compound & symmetry & case & method & remark & result \\
\hline
In4YAs3N8 & P3m1 & - & PBEsol & - & density of states within about 0.4 eV of the Fermi level 0.107 states/eV per atom \\
NbW2MoSe8 & P-6m2 & - & rVV10 & - & density of states within about 0.4 eV of the Fermi level 0.227 states/eV per atom \\
WMo2N3 & P-6m2 & - & rSCAN & - & density of states within about 0.4 eV of the Fermi level 0.450 states/eV per atom \\
Sr3Nb2HfO9 & P-3m1 & - & PBEsol & - & density of states within about 0.4 eV of the Fermi level 0.225 states/eV per atom \\
MoReS2Te2 & Pm & at 8 gigapascals & PBE+D3(BJ) & doubtful: the average over energy may be far from the value at the Fermi level itself, and can even change the other way & density of states within about 0.4 eV of the Fermi level 0.240 states/eV per atom \\
NaNbO2 & P-3m1 & - & PBE & - & density of states within about 0.4 eV of the Fermi level 0.477 states/eV per atom; energy relative to the P63/mmc order 575.5 meV/atom \\
Si6Ge5Sn & P3m1 & - & rev-vdW-DF2 & - & density of states within about 0.4 eV of the Fermi level 0.070 states/eV per atom \\
WTiMo2Te8 & Pmm2 & uniaxial [100] strain of -0.75% & r2SCAN & - & density of states within about 0.4 eV of the Fermi level 0.391 states/eV per atom \\
Nb2WHfO8 & C2/m & - & PBEsol & - & density of states within about 0.4 eV of the Fermi level 0.524 states/eV per atom \\
Al2NP & P3m1 & - & LDA & - & density of states within about 0.4 eV of the Fermi level 0.163 states/eV per atom \\
Hf4Zr3N7 & R-3m & [0001]–[1-100] shear strain: +1.5% & r2SCAN & - & density of states within about 0.4 eV of the Fermi level 0.299 states/eV per atom; energy relative to the unstrained cell 1.650 meV/atom; shear stress 2.990 GPa \\
MgMn2Se4 & Fd-3m & - & PBE & doubtful & density of states within about 0.4 eV of the Fermi level 0.725 states/eV per atom; spin polarisation near the Fermi level -58.10 % \\
PdTeSe & P2_1/c & uniaxial [001] strain of +1.6% & PBEsol & - & density of states within about 0.4 eV of the Fermi level 0.576 states/eV per atom \\
FeGe2Te2Se & P1 & - & PBEsol & not the ground state & density of states within about 0.4 eV of the Fermi level 0.730 states/eV per atom; spin polarisation near the Fermi level -48.87 %; largest spin moment on one atom 2.850 μB \\
TaWO4 & P-42_1m & - & MS2 & - & density of states within about 0.4 eV of the Fermi level 0.367 states/eV per atom \\
SrMnCO2 & Pmmm & uniaxial [100] strain of -1% & PBE & - & density of states within about 0.4 eV of the Fermi level 0.332 states/eV per atom; largest spin moment on one atom 1.688 μB \\